| Formula | Symmetry | Case | Method | Remark | Result |
|---|---|---|---|---|---|
| bare β-Ga2O3(010) | - | surface Ga atom (bonded to 3 O, and to Cl of the adsorbate; 0.1 Å above the adsorbate-free surface's top heavy atom; one of 2 alike) beside the adsorbed product of the step TiCl4 → TiCl3* + Cl*, coverage 0.73 per nm² | PBEsol ΔSCF on r2SCAN+rVV10 geometries | its lab check passed, but had no case like this; the surface is metastable, as it has a lower form; the product may have lower forms | Ga 2p3/2 BE shift from the substrate signal 0.08 eV |
| fivefold site of GaF$_3$(01-12) | - | top Ga atom (originally bonded to 5 F) carrying 3 H (the surface has 3 F fewer), periodic surface cell, 2.01 nm² in area | r2SCAN+rVV10 | a state may be metastable | Bader atomic charge of Ga 1.67 e; total net charge on the ligands (Bader) -1.16 e; displacement of the Ga atom away from the surface 0.38 Å; shortest bond distance from the Ga atom to the surface 1.94 Å; number of bonds still linking the Ga atom to the surface 3 |
| NH2 adsorbed on Si-terminated TaSi2(10-12) precovered with 7.9 N per nm² | - | 1.53 nm² cell | rev-vdW-DF2 | the surface itself rearranges; the search may have missed a lower arrangement of the layer; may include a further rebuilding of the surface | shortest N-Si distance (adsorbate N, surface Si) 1.82 Å; N–H bond distance in the adsorbate 1.03 Å |
| Cr_Mo–H_ad defect pair in a free-standing trigonal-prismatic (2H) MoSe$_2$ monolayer | - | - | r2SCAN+rVV10 | the same atoms are lower as another defect; a lower bound, as the guest's own compounds aren't counted; not checked against measurements | formation energy in the neutral charge state (Mo-rich, bcc Cr and H$_2$ gas as the Cr and H reservoirs) 1.89 eV; formation energy in the neutral charge state (Se-rich, bcc Cr and H$_2$ gas as the Cr and H reservoirs) -0.15 eV |
| GaP (gallium phosphide) | F-43m, no. 216 | fully relaxed (111)[11-2] shear deformation | DFT (r2SCAN) | - | deformation energy (21% strain in shear) 107.8 meV/atom; deformation energy (24.5% strain in shear) 140.9 meV/atom; deformation energy (28% strain in shear) 176.3 meV/atom; deformation energy (31.5% strain in shear) 213.2 meV/atom; deformation energy (35% strain in shear) 251.1 meV/atom; deformation energy (38.5% strain in shear) 289.6 meV/atom |
| hydroxylated rutile SnO$_2$(110) (4.7 terminal OH nm⁻², 4.7 bridging OH nm⁻²) | - | reaction OH* + HCOOH → O2CH* + H2O (surface group's replacement), slab model with a 1.29 nm² lateral cell | r2SCAN+rVV10 | sensitive to the slab's thickness | zero-point vibrational contribution to the activation energy out of the adsorbed precursor state -0.02 eV; zero-point vibrational contribution to the energy of the activated complex, relative to the separated reactants -0.01 eV; zero-point energy correction to the adsorption energy before reaction 0.01 eV; ΔZPE of reaction (separated reactants → separated products) -0.09 eV |
| α-cristobalite SiO$_2$(101) surface with 4.9 single silanol groups/nm² | - | reaction B-O-H* + AlMe3 → B-O-AlMe2* + CH4 (next cycle's ligand exchange; following O-H* + BCl3 → O-BCl2* + HCl and then O-BCl2* + H2O → O-BCl(OH)* + HCl and then O-BCl(OH)* + H2O → O-B(OH)2* + HCl; the grafted B is bonded to one O of the surface), simulation box cross-sectional area: 1.63 nm2 | rev-vdW-DF2//r2SCAN+rVV10 | r2SCAN+rVV10 missed its lab check on barriers; other bonds change too | activation barrier for the reverse reaction, starting from the adsorbed products 2.23 eV |
| amorphous In-Zn-O with In:Zn = 1:5 | - | O atom (neighbours Zn at 1.89 Å (which has 4 O), Zn at 1.91 Å (4 O), Zn at 1.93 Å (4 O)), pristine structure from quench run 1, 1 eV line broadening, absolute energy scale set by the measured peak of ZnO | r2SCAN with a full core hole | such values missed their lab check; a learned potential made the glass | photon energy at which the O K-edge absorption cross section first reaches 0.25 Mb 531.62 eV; E$_{centroid}$ (O K-edge XAS, 528–548 eV) 538.56 eV; O K-edge XANES peak energy (peak 1 of 2) 534.1 eV; position of the 2nd of 2 oxygen K-edge absorption peaks 542.0 eV |
| Ca/Zr co-substituted wurtzite AlN with cation-site fractions of 8.33% Ca and 8.33% Zr | - | (0001) epitaxial film, 0% biaxial strain, alloy modeled by one Al$_{40}$Ca$_4$Zr$_4$N$_{48}$ SQS, polarization reversal of 48 formula units along the lowest path found without constraints | DFT (PBEsol) | not checked against measurements | polarization switching barrier 74.7 meV per formula unit |
| V_O in a-In-Ga-Sn-O (In:Ga:Sn = 4:1:1) | - | average over sites | hybrid DFT (HSE06) | a learned potential made the glass; not checked against measurements; the RPA puts such levels lower in energy; leaves out sites that trap nothing, so probably too deep for the whole film; some of its traps are shallow in r2SCAN, and may ionise in a larger cell | charge-state transition level (2+/0) under the CBM -0.54 eV; E$_{CBM}$ − ε(+2/0), with any energy-lowering hop made in each charge state -0.79 eV; E$_C$ − ε(+2/0), both charge states at one site -0.29 eV |
| Al–P bond cleavage in AlCl2(H2O)-PH2 (a cluster model of AlP) by H3PO4 in aqueous solution | - | 3 additional explicit water molecules, 1 M etchant, pathway in which the metal first binds the incoming group | PBE0-D3(BJ)/SMD//B3LYP-D4 | this method missed its lab check; the vibrations don't confirm a saddle; the metal has fewer neighbors than in many solids, so may react far more easily than its film; the metal may hold too few waters; ωB97M-V's barriers on metals are below measured ones | free energy of activation ΔG$_{act}$ (25 °C, max. rise from reactants or any prior minimum) 38.5 kJ/mol; log10 of the pseudo-first-order Eyring rate constant per bond in s⁻¹ at 25 °C and 1 mol/L etchant 6.0 |
| alpha-alumina | - | Ca-F pair (Ca$_{Al}$–F$_{O}$), charge +2, spin 1, about C1 symmetry, nucleus: O with 3 Al at 1.86 to 1.96 Å, 1 O at 2.13 Å and 1 Ca at 2.14 Å, 2.13 Å from the atom with the most spin, mean of 2 alike | hybrid DFT (HSE06) | - | oxygen-17 hyperfine interaction tensor eigenvalue closest to zero 2.69 MHz; ¹⁷O A-tensor eigenvalue of intermediate magnitude 2.89 MHz; oxygen-17 hyperfine interaction tensor eigenvalue farthest from zero -106 MHz; core spin-polarisation contribution to A$_{iso}$(¹⁷O) 30.2 MHz |
| gas-phase ligand exchange Cu(iPr-amd) + SiCl4 → CuCl + SiCl3N(C(CH3)(NCH(CH3)2))(CH(CH3)2) | - | iPr-amd: N,N'-diisopropylacetamidinate | ωB97X-D3(BJ) | - | entropy of activation at 298 K and 1 bar (singlet pathway, from separated reactants) -194.6 J/(mol K); ZPVE term in the enthalpy barrier for the singlet channel with respect to infinitely separated reactants 4.5 kJ/mol |
| a shorted capacitor of wurtzite Al0.67Sc0.33N (0001) on Pt(111) and under W(110) | - | 8 cation planes thick, ordered alloy with zigzag chains of the rarer cation, fcc Pt and bcc W strained to fit the film, abrupt single-domain model, polarized away from the top interface | PBEsol on r2SCAN+rVV10 geometries | not checked against measurements; an electrode reconstructed | E$_⊥$ in the film (normal to the film plane, negative if opposing P) 6.3 MV/cm |
| Mo atom inserted into amorphous TeO$_2$ | - | E$_F$ at midgap | DFT (r2SCAN) | not checked against measurements; a learned potential made the glass; no lower charge was tried | charge state with the lowest formation energy 0.00 e |
| reaction SiH$_3$Cl* → SiH$_3$* + Cl* on Ni-terminated δ-Ni$_2$Si(100) (axes b < a < c) precovered with 13.4 Si per nm² | - | slab area 1.05 × 10⁻¹⁴ cm² per cell | rev-vdW-DF2 | this method missed its lab check on clean surfaces' barriers | activation barrier relative to the adsorbed reactant 0.55 eV; E$_{TS}$ relative to the gas-phase reactant 0.17 eV |